Mo(110), with half a layer of O in threefold hollows (2×1), surface Mo atom (bonded to O and 10 Mo, and to O of the adsorbate; 1.1 Å below the adsorbate-free surface's top heavy atom) beside intact adsorbed tBuCOOH, coverage 0.89 per nm² by r2SCAN ΔSCF on r2SCAN+rVV10 geometries (remark: its lab check passed, but had no case like this) -> E_B(Mo 3d5/2) (E_F = 0, calibrated to one experimental line) 228.20 eV, Mo 3d5/2 binding energy shift relative to the substrate peak 0.30 eV, Mo 3d5/2 initial-state shift vs. the substrate line 0.44 eV, relaxation contribution to the Mo 3d5/2 chemical shift with respect to the substrate peak -0.14 eV